Simulation summary

## CdI2-type SiS<sub>2</sub>, uniaxial [11-20] strain of +1%, laterally clamped
rev-vdW-DF2 results
calculated minimum direct band gap: 1.903 eV